Calculated properties

When BaYLiS3 [P21/m] is calculated with HSE06 hybrid DFT, the mean distance between the S site and its first-shell neighbors is 2.574 angstrom.
When monoclinic WCu$_2$S$_5$ [C2/m] is calculated with r2SCAN meta-GGA, the mean distance between the S site and its first-shell neighbors is 2.300 angstrom.
When monoclinic C$_5$FeS$_5$ [C2/c] is calculated with r2SCAN+rVV10, the mean distance between the S site and its first-shell neighbors is 1.543 angstrom.
When monoclinic ordered MgTe$_{0.5}$S$_{2.5}$ [C2/c] is calculated with r2SCAN meta-GGA, the mean distance between the S site and its first-shell neighbors is 2.557 angstrom.
We ran r2SCAN meta-GGA on monoclinic Ni$_3$S$_4$ [C2/m] and found that its mean distance between the S site and its first-shell neighbors is 2.320 angstrom.
We ran rev-vdW-DF2 on Ta2S8ICl [C2] and found that its mean distance between the S site and its first-shell neighbors is 2.474 angstrom.
We ran r2SCAN+D3(BJ) on monoclinic C$_8$H$_{18}$N$_2$S$_4$ [C2/m] and found that its mean distance between the S site and its first-shell neighbors is 1.686 angstrom.